Calculated properties

[DFT-r2SCAN] substitutional Cl at the O site in a-InGaZnO with In:Ga:Zn = 1:3:2, charge -1, as a chloride ion, with two electrons trapped near it, with Cl bonded to Ga at 2.34 Å, In at 2.53 Å (remark: a learned potential made the glass; in a larger cell the conduction band may take its electrons): highest local vibrational mode frequency of the defect (harmonic, frozen host) = 299 1/cm, Bader partial charge on that chlorine = -0.67 e
[HSE06 on r2SCAN geometries] GaN (P63mc) with Be on 2.08% of the Ga sites (9.2×10²⁰ cm⁻³), periodic array of neutral dopants, at the undoped r2SCAN lattice, no spin-orbit coupling (remark: not checked against measurements): number of delocalised holes introduced per dopant = 1, calculated band gap Eg of the undoped host = 3.197 eV
[DFT-r2SCAN] a-InGaZnO (In:Ga:Zn = 5:1:3), O atom (bonded to 3 In and 1 Zn; 2.75 Å from the defect) (the lower in coupling of 2 such) at an O vacancy holding one H (charge -1; as H on metal; the missing O was bonded to 2 In, 1 Ga and 1 Zn; nearest metals In at 1.8 Å, In at 1.9 Å, In at 2.7 Å, In at 3.3 Å and Ga at 3.6 Å) (remark: such values missed their lab check; a learned potential made the glass; it may ionize in a larger cell; metals trap two of the electrons, and in HSE06 such forms are almost never as stable as charge +1): ¹⁷O quadrupolar coupling constant C_Q = 0.67 MHz, quadrupole asymmetry parameter η = 0.83
[ωB97M-V//ωB97X-D3(BJ)] gas-phase dissociative ionization e⁻ + Hf(NMe2)3(OMe) → Hf(NMe2)2(OMe)⁺ + NMe2 + 2 e⁻ (remark: not checked against measurements): thermodynamic threshold energy at 0 K = 9.55 eV
[DFT-PBEsol] diamond cubic Si, H interstitial defect (H_i), charge state -1 (remark: from a small supercell, whose images affect the defect strongly): minimum hydrogen–silicon separation r_min = 1.79 Å, radial force constant of the shortest H–Si pair = 0.7 eV/Å², distance from H to each of its 2nd to 4th closest Si neighbours = 2.44 Å, radial force constant kr between H and each of the 2nd to 4th closest neighbouring Si atoms = -0.6 eV/Å², interatomic distance r between H and its 5th–7th closest Si atoms = 2.63 Å, H–Si stretching force constant for the 5th to 7th nearest Si atoms = 0.7 eV/Å²
[rev-vdW-DF2] adsorbate-free monoclinic HfO2(-111) surface, ordered monolayer of the phosphonic acid C6H7O3P (R-PO(OH)2 → RPO3H* + H*, R = phenyl, H* on a surface anion) (remark: this kind of calculation missed its lab check; at one density or more, a proton has passed between the heads, so the equation gives their average form; at one density or more, protons moved, so the layer isn't quite the equation's product): packing density with the lower energy per molecule (2.29 vs. 4.58) = 2.29 molecules/nm²
[r2SCAN+rVV10] In-doped wurtzite Ga0.75Sc0.25N with In on 4.17% of cation sites, zero stress, one Ga34Sc12In2N48 special quasirandom structure (SQS) (remark: this method missed its lab check): ion-clamped dielectric constant perpendicular to c = 5.73, ε∞,∥ = 5.89
[RPBE on r2SCAN+rVV10 geometries] a shorted capacitor of tetragonal (P4mm) PbTiO3 (001) between Pt(001) electrodes, 17 cation planes thick, ending in TiO2, fcc Pt strained to fit the film, abrupt single-domain model, with Nb in place of all the outermost cations at its top interface, polarized toward the top interface (remark: not checked against measurements): out-of-plane electric field in the film (negative when opposite to the polarization) = -0.5 MV/cm
[rev-vdW-DF2] stack of MoSe2, MoSe2 and WSe2 (bottom to top) in AbA BcB CaC stacking, anion positions in capital letters, lowest plane first, strained to remove the lattice mismatch (remark: not checked against measurements): VBM energy with the top-side vacuum level set to zero = -5.250 eV, CBM vs. vacuum (top surface) = -4.240 eV
[LC-ωPBE-D3(BJ)/SMD//B3LYP-D4 with no outer waters] aqueous conversion of [Ce(NO3)(H2O)8]²⁺ (capped square antiprismatic, doublet, ligand bound by 1 O) to [Ce(NO3)(H2O)6]²⁺ (dodecahedral, doublet, ligand bound by 2 O), balanced by liquid water; ligand, in any protonation state: nitrate (remark: not checked against measurements): ΔG⦵ at 25 °C = -20.5 kJ/mol
[r2SCAN+rVV10//rev-vdW-DF2] incoming H atom adsorbed on Mo(110) with 12.5 CO per nm² already on the surface, supercell area of 1.12 nm² (remark: the same calculation in rev-vdW-DF2 missed its lab check on clean surfaces): formation energy E_f with respect to gaseous H2 = -0.24 eV, shift in adsorption energy vs. the clean surface (positive if weaker) = 0.57 eV
[LDA + Landauer transport] the D513 Ni2Al3(11-20) / 7 atomic planes of N-terminated rock-salt TiN(111) / D513 Ni2Al3(11-20) junction, listed from the bottom up, matched at 3:14:3 surface cells, strained by up to 4.1%, each crystal's close-packed rows turned from the last one's by 17° then 17° (remark: the same calculation in r2SCAN missed its lab check on sharp joins of pure metals; an idealized interface; its magnetic state is unsure; a lower structure may exist): RA = 5.77 fΩ m², mean probability of electron backscattering at the interface = 77.1 %, ballistic Landauer conductance per unit area = 0.1337 ×10¹⁵ S/m²